First-principles data

formula & system & method & remark & result \\
\hline
SiO2 on Si(110) & Si dangling bond (backed by three Si, a centre of the Pb family) near the interface, 0.7 Å into the Si from interface 2, total charge 0, reaction: Si• + HF → Si-F + H & HSE06 & one path at one site in one model; the released atom ends up bonded, not free; an end point may not be fully relaxed; the path dips below its start; not checked against measurements & ΔE$_{IS}$ vs. DB⁰ + HF(g) 0.45 eV \\
undercoordinated Si atom with three C neighbours near the interface of 4H-SiC/SiO$_{2}$ on the polar faces of the 4H-SiC & 0.8 Å into the 4H-SiC from interface 1, the Si face, (0001), of 4H-SiC against SiO2, total charge 0, reaction: Si• + HF → Si-F + H & r2SCAN & one path at one site in one model; the released atom ends up bonded, not free; not checked against measurements & ΔE$_{IS}$ vs. DB⁰ + HF(g) -0.42 eV; energy of the final state with respect to the neutral dangling bond plus free HF -2.21 eV; ΔE$_{rxn}$ (separated reactants → separated products) -0.06 eV \\
Si DB (back bonds: 2 Ge, 1 Si) near the HfO$_{2}$/SiO$_{2}$/Si$_{0.75}$Ge$_{0.25}$(001) interface (Si$_{0.75}$Ge$_{0.25}$ pseudomorphic to Si) & 0.6 Å into the Si0.75Ge0.25 from interface 4, the lower (001) face of Si0.75Ge0.25 against SiO2, total charge 0, reaction: Si• + HF → Si-F + H & HSE06 & one path at one site in one model; the released atom ends up bonded, not free; not checked against measurements & ΔE$_{IS}$ vs. DB⁰ + HF(g) -0.02 eV; energy of the final state with respect to the neutral dangling bond plus free HF 0.00 eV; ΔE$_{rxn}$ (separated reactants → separated products) 0.60 eV \\
Ge dangling bond with mixed back-bonding (two Si, one Ge) near SiO$_{2}$-covered relaxed Si$_{0.25}$Ge$_{0.75}$(001) & 1.4 Å into the Si0.25Ge0.75 from interface 1, total charge 0, reaction: Ge• + HF → Ge-F + H & r2SCAN & one path at one site in one model; the released atom ends up bonded, not free; not checked against measurements & ΔE$_{IS}$ vs. DB⁰ + HF(g) -0.29 eV; transition-state energy relative to the isolated neutral dangling bond and gas-phase HF 1.34 eV; energy of the final state with respect to the neutral dangling bond plus free HF 0.02 eV; ΔE$_{rxn}$ (separated reactants → separated products) 1.25 eV \\
threefold-coordinated Si atom with one dangling bond and three N neighbours, near the interface between Si$_{3}$N$_{4}$ and the polar faces of Al$_{0.25}$Ga$_{0.75}$N & 5.1 Å into the amorphous Si3N4 from interface 2, the N face, (000-1), of Al0.25Ga0.75N against Si3N4, total charge 0, reaction: Si• + HF → Si-F + H & r2SCAN+rVV10 & one path at one site in one model; the start was held apart, and is no minimum; the path dips below its start; not checked against measurements & ΔE$_{IS}$ vs. DB⁰ + HF(g) -0.44 eV \\
Si DB with Si_2O backbonding near the Al$_{2}$O$_{3}$/Si(001) interface & 0.6 Å into the Si from interface 1, the upper (001) face of Si against Al2O3, total charge 0, reaction: Si• + HF → Si-F + H & LC-ωPBE & one path at one site in one model; the released atom ends up bonded, not free; not checked against measurements & ΔE$_{IS}$ vs. DB⁰ + HF(g) -0.48 eV; energy of the final state with respect to the neutral dangling bond plus free HF -0.73 eV; ΔE$_{rxn}$ (separated reactants → separated products) -0.01 eV \\
Ge dangling bond with three Ge back-bonds in the near-interface region of Ge(001) covered by GeO$_{2}$ & 1.5 Å into the Ge from interface 2, total charge 0, reaction: Ge• + HF → Ge-F + H & RPBE & one path at one site in one model; the released atom ends up bonded, not free; the reactants have a lower arrangement; not checked against measurements & ΔE$_{IS}$ vs. DB⁰ + HF(g) 0.47 eV \\
dangling bond on a Ga atom back-bonded to two As and one O, near the interface between Al$_{2}$O$_{3}$ and GaAs(001) terminated by Ga & 0.5 Å into the GaAs from interface 2, the lower cation-terminated (001) face of GaAs against Al2O3, total charge 0, reaction: Ga• + HF → Ga-F + H & r2SCAN & one path at one site in one model; the released atom ends up bonded, not free; not checked against measurements & ΔE$_{IS}$ vs. DB⁰ + HF(g) 0.00 eV; transition-state energy relative to the isolated neutral dangling bond and gas-phase HF 0.12 eV; ΔE$_{rxn}$ (separated reactants → separated products) 0.36 eV \\
undercoordinated Si atom with three Si neighbours near the interface of a HfO$_{2}$/SiO$_{2}$ stack on Si(001) & 0.6 Å into the Si from interface 4, the lower (001) face of Si against SiO2, total charge 0, reaction: Si• + HF → Si-F + H & RPBE & one path at one site in one model; the released atom ends up bonded, not free; the reactants have a lower arrangement; not checked against measurements & ΔE$_{IS}$ vs. DB⁰ + HF(g) 0.38 eV \\
threefold-coordinated Si atom with one dangling bond and three N neighbours, near the interface between Si$_{3}$N$_{4}$ and the polar faces of GaN & 1.0 Å into the amorphous Si3N4 from interface 2, the N face, (000-1), of GaN against Si3N4, total charge 0, reaction: Si• + HF → Si-F + H & LC-ωPBE & one path at one site in one model; the released atom ends up bonded, not free; not checked against measurements & ΔE$_{IS}$ vs. DB⁰ + HF(g) -0.16 eV; transition-state energy relative to the isolated neutral dangling bond and gas-phase HF 0.11 eV; ΔE$_{rxn}$ (separated reactants → separated products) -0.84 eV \\